{"formula": "Eu₄Se₃S", "sg": "No. 221", "xc": "MACE-MPA-0 (machine-learned potential)", "K0 [GPa]": 46}